## zinc-blende CdS (F-43m)
MACE-MPA-0 (machine-learned potential) results
bulk elastic modulus: 51 GPa
lab value: CdS (wurtzite, P63mc): bulk modulus = 62.7 GPa

## NaCl-type ScS
GGA-PBE results
bulk elastic modulus: 101 GPa

## fcc Ca (Fm-3m), at 1.5 GPa
PET-OMAD-S (machine-learned potential) results
bulk elastic modulus: 22 GPa
lab value: Ca (fcc, Fm-3m) at ambient pressure: bulk modulus = 17.2 GPa (298 K, annealed)

## cubic AlAgRhRu (F-43m)
GGA-PBEsol results
bulk elastic modulus: 205 GPa

## rock-salt SrS (Fm-3m)
GGA-PBEsol results
bulk elastic modulus: 53 GPa
lab value: bulk modulus = 58 GPa

## tetragonal AlGaSb2 (I-42d)
PET-OMAD-S (machine-learned potential) results
bulk elastic modulus: 48 GPa

## Zn2STe (R3m), -1% uniaxial strain along [0001]
GGA-PBEsol results
bulk elastic modulus: 62 GPa

## TaW2N3 (P-6m2)
GGA-PBEsol results
bulk elastic modulus: 390 GPa

## cubic MoCr3 (Fm-3m)
PET-OMAD-S (machine-learned potential) results
bulk elastic modulus: 251 GPa

## cubic AuCs (Pm-3m), +2.4% biaxial strain in the (110) plane
GGA-PBEsol results
bulk elastic modulus: 13 GPa

## trigonal CdBeSSe (P3m1)
GGA-PBEsol results
bulk elastic modulus: 63 GPa

## thortveitite-type In2Si2O7
GGA-PBEsol results
bulk elastic modulus: 162 GPa